Formula & Symmetry & Method & Result \\
\hline
monoclinic Cl$_4$LiMo & P2/m & r²SCAN+rVV10 & D$_{calc}$ 3.15 g/cm³; ΔE vs. competing phases 21 meV atom⁻¹; crystal binding energy relative to isolated atoms 3.68 eV per atom \\
hexagonal Al$_3$CdNi$_2$Sc$_3$ & P$\bar{6}$ & r²SCAN & D$_{calc}$ 4.84 g/cm³; crystal binding energy relative to isolated atoms 4.26 eV per atom; density of states at the Fermi level 0.40 per eV per atom \\